Simulation summary

LDA predicts that costibite cobalt antimony sulfide (remark: doubtful) has a N(E) within ~0.2 eV of E_F of 0.192 states/eV per atom.

PBEsol predicts that a (110)-oriented slab of P1 Pb1 S1 Y1 (film thickness ~12 Å, plane indexed on the ordered lattice) (remark: doubtful) has a N(E) within ~0.2 eV of E_F of 0.077 states/eV per atom.

PBE predicts that a (110) slab of C1 O1 Zr2 (P4/mmm) (film 6.9 angstroms in thickness) has a N(E) within ~0.2 eV of E_F of 0.388 states/eV per atom.

rev-vdW-DF2 gives a (0001) slab of iridium zinc silicide Ir2ZnSi2 (P-3m1) (film 5.5 angstroms in thickness) a N(E) within ~0.2 eV of E_F of 0.299 states/eV per atom.